Calculations on the (101) surface of RuSi2 (Cmce) with r²SCAN yield a surface energy per unit area of 1.67 J m⁻².
Calculations on Cu3As (P63cm) with r²SCAN yield a ΔEf of 0.07 eV atom⁻¹. Experiment gives Cu3As (phase not stated) a formation enthalpy of -2.8 kcal/mol, or -0.0304 eV/atom (298 K).
With r²SCAN, we obtain for ordered PaGe0.5Si2.5 (P4/mmm) a bulk modulus K of 122 GPa.
With r²SCAN, we obtain for Sc3HfN4 (P6_3/mmc) a vF (rms) of 4.46 10⁵ m/s, an a-axis plasma frequency of 2.99 eV, a plasma frequency along the b axis of 2.99 eV and an ωp (E ∥ c) of 1.70 eV.
Calculations on Sr2CuO2F2 (I4/mmm) with Boltzmann equation in the hybrid HSE06 (remark: without scattering by spins) yield a κL anisotropy (max/min) at room temperature from the HSE06 phonon BTE of 1.81, a lattice thermal conductivity along the least conductive direction at room temperature (BTE, HSE06) of 4.41 W/(m K) and a direction-averaged lattice thermal conductivity κ_lat at room temperature from the HSE06 phonon BTE of 6.79 W/(m K).
Calculations on the (101) surface of ordered Sb2Te0.5Se2.5 (P2_1) with r2SCAN+rVV10 yield a surface energy per unit area of 0.36 J m⁻².
Calculations on Cd2In3Mo2S4 (P-3m1) with r2SCAN+rVV10 yield a ΔEf of -0.51 eV atom⁻¹.
Calculations on Mg3NiO4 (Pm-3m) (temperature: 300, grain: 20) with HSE06 yield a relative weight of the four-phonon channel in the scattering of phonons that carry heat, from HSE06-based Boltzmann transport at room temperature of 5.9 % and a HSE06 BTE mean free path Λ50 at 50% thermal conductivity accumulation at room temperature of 204.0 nm.
Calculations on YCBr (C2/m) with r2SCAN+D4 yield a ρ of 4.44 g/cm3, a formation energy with respect to competing phases of 64 meV/atom and a density of states at the Fermi level of 0.21 per eV per atom.
Calculations on FeCo4Ni3 (I4/mmm) with r²SCAN yield a bulk modulus K of 214 GPa.
With strained cells' stresses (r2SCAN), we obtain for ordered SnSe0.5S0.5 (Pmn2_1) (temperature: 900, bands: hse06, carriers: holes, doping: 19) a longitudinal elastic stiffness given to AMSET of 47 GPa.
Calculations on FeAuO2 (R-3m) (double counting: following, bands: pbesol, kelvin: 600, wavelength: 633) with PBEsol+DMFT at 600 K with no U on the anions yield a DMFT reflectance at 633 nm of 32 %, an α_DMFT(λ = 633 nm) of 3.7 per μm, a photon energy at which an insulator's DMFT absorption coefficient reaches 5 μm⁻¹ of 2.0 eV and a fraction of incident solar energy absorbed by the 200 nm insulating layer in DMFT of 42 %.